DFT results

| Formula | Symmetry | Case | Theory | Remark | Result | experiment |
|---|---|---|---|---|---|---|
| TiSn3S8 | R-3m | neutral Sn interstitial, 24-atom cell, from the pure elements | PET-OMat-S (machine-learned potential) | - | E_f -0.6 eV | - |
| H16AsP3F4 | Cm | - | HSE06@PBE | - | calculated band gap Eg 6.2 eV | - |
| Ge3Si3N8 | Pm | S_N (site 3 of 8), on 1 of 16 sublattice sites | PBEsol | - | calculated widest band gap in the vicinity of the Fermi level 2.569 eV; calculated gap between the highest occupied and lowest unoccupied levels 0.000 eV | - |
| ZnSiN2 | P3m1 | - | PET-MAD-S 1.6+D3(BJ) (machine-learned potential) | - | enthalpy of formation -0.7 eV atom⁻¹ | - |
| GeSSe | - | S_Se^0 in a sheet, 36 atoms per supercell | HSE06 | doubtful | valence band maximum below the vacuum level 6.6 eV | - |
| Ag3SnP7 | P21/m | (010) slab, 11.0 Å thick layer | LDA | - | valence band maximum below the vacuum level 5.3 eV | - |
| Na3I2Cl | C2/c | - | PBEsol | - | mean separation ⟨d⟩ between chlorine and its 6 closest neighbors 2.948 Å; mean separation ⟨d⟩ between iodine and its 6 closest neighbors 3.157 Å | - |
| MnS | - | (001) surface slab, roughly 12 Å in thickness, outermost Mn sites occupied by Cd | RPBE | - | average DOS within approximately ±0.2 eV of the Fermi level 0.432 states/eV per atom; spin polarisation of the electronic states near the Fermi level 15.79 %; maximum local spin moment 3.893 μB | - |
| ScAlN2 | Cmmm | neutral Al vacancy, under +1.6% of biaxial strain in the (110) plane ({100} on the underlying cubic axes), 32-atom cell | PBEsol | doubtful: the moment doesn't fit the electron count, so bands are partly filled on this k-mesh | total magnetic moment per cell 0.812 μB; maximum local spin moment 0.053 μB | - |
| PtSeTe | P3m1 | - | rev-vdW-DF2 | - | average DOS within approximately ±0.4 eV of the Fermi level 0.331 states/eV per atom | - |
| CuSnO2 | P4mm | ultrathin sheet, 2 ML | PBE+D3(BJ) | - | ⟨dNN⟩ 2.023 Å; thickness between the outermost atoms 5.937 Å; mean interlayer spacing ⟨d⟩ 4.382 Å | - |
| Fe3Ni2 | Fmmm | (010) slab, 7.6 Å thick layer | PBE | - | ⟨dNN⟩ 2.431 Å; slab thickness d between the centres of the outermost atoms 5.771 Å; minimum interatomic distance 2.401 Å | - |
| diamond cubic Si | Fd-3m | (001) surface, 10.9 Å film, hydrogen-capped | WC | doubtful: it includes the strain energy of another functional's geometry | surface energy γ relative to the bulk crystal and gas-phase H2 0.478 J m-2 | - |
| In2AlGa2As4Sb | Cm | - | PBE | - | enthalpy of formation -0.3 eV atom⁻¹ | - |
| CaMgGe4O10 | P1 | - | r2SCAN | doubtful | harmonic mean of the directional hole effective masses 4.167 m_e | - |
| Sr2N | R-3m | (11-20) slab, 9.5 Å thick layer | PBE | - | electron work function 1.8 eV | - |
| PtTe | R-3m | Bi_Te, on 1 of 14 sublattice sites | r2SCAN | - | average DOS within approximately ±0.4 eV of the Fermi level 0.429 states/eV per atom | - |
| CuAuSn | I4/mmm | (001) slab, 12.8 Å thick layer | PBE | - | electron work function 4.4 eV | - |
| HfTiSi4 | F222 | Ni_Si (14-fold site), on 1 of 24 sublattice sites | PBEsol | - | average DOS within approximately ±0.4 eV of the Fermi level 0.443 states/eV per atom | - |
| In2CN | R-3m | V_N^0, 28-atom supercell, referenced to the pure elements | SevenNet-l3i5 (machine-learned potential) | - | E_f -1.9 eV | - |
| HfTa2C3 | Immm | (001) slab, 14.4 Å thick layer | PET-MAD-S 1.6 (machine-learned potential) | - | surface energy per unit area 3.9 J m-2 | - |
| wurtzite-stannite Cu2CdGeS4 | Pmn21 | Cl_S (site 2 of 3), on 1 of 16 sublattice sites | PBE | - | a 7.771 Å; lattice parameter b 6.631 Å; length of lattice vector c 6.453 Å; doped-site bond distance d_avg, averaged over the 4 nearest neighbours 2.600 Å; change in average atomic volume 1.830 % | - |
| zinc-blende HgSe | F-43m | (110) slab, 8.8 Å thick layer | WC | - | valence band maximum below the vacuum level 5.4 eV | HgSe (F-43m): ionisation energy = 5.8 eV (photoelectric threshold) |
| WN | P63/mmc | Sn substituting for W (site 1 of 2), 1 in 16 | PBEsol | doubtful | substitutional energy 3.9 eV | - |
| 2H-CuGaO2 | - | (10-10) slab, 7.6 Å thick layer | B3LYP+D4 | - | calculated band gap Eg 2.5 eV | bulk CuGaO2 (phase not stated): optical gap = 3.6 eV (direct absorption edge, at F and L points) |
| WMoSi4 | C2/m | (100) slab, 15.6 Å thick layer | r2SCAN | - | electron work function 4.6 eV | - |
| InGaTe5 | I-4 | (100) slab, 7.9 Å thick layer | PBEsol | - | ⟨dNN⟩ 2.669 Å; slab thickness d between the centres of the outermost atoms 7.045 Å; minimum interatomic distance 2.575 Å | - |
| Rb3Cr2Cl9 | P63/mmc | W_Cr, on 1 of 4 sublattice sites | HSE06 | doubtful: the run may have ended in a false, metastable or unconverged electronic or spin state | calculated widest band gap in the vicinity of the Fermi level 2.088 eV; calculated gap between the highest occupied and lowest unoccupied levels 1.399 eV; total magnetic moment per cell 10 μB | - |
| rutile GeO2 | - | (001) slab, 4.4 Å thick layer | MACE-MPA-0 (machine-learned potential) | - | surface energy per unit area 2.0 J m-2 | - |
| ThAgPO | P4/nmm | V_Th^0, 32-atom supercell, referenced to the pure elements | r2SCAN | - | E_f 8.2 eV | - |
| HfTaSi2 | P4/mmm | neutral Hf vacancy, 32-atom cell | optB88-vdW | - | average DOS within approximately ±0.4 eV of the Fermi level 0.509 states/eV per atom | - |
| TiNbO4 | I-4m2 | - | BLYP | - | net magnetization 0.1 Bohr magnetons per atom | - |